Calculated properties

Calculations on Ta4Se3S5 in Cm (Cm order with 58% unlike pairs) with r2SCAN+D3(BJ) yield a mean density of states in a window of roughly ±0.4 eV centred on E$_F$ of 0.439 states/eV per atom. With DFT-r2SCAN, we obtain for V$_6$PdPtSi$_4$ in Pm a mean density of states in a window of roughly ±0.4 eV centred on E$_F$ of 0.657 states/eV per atom.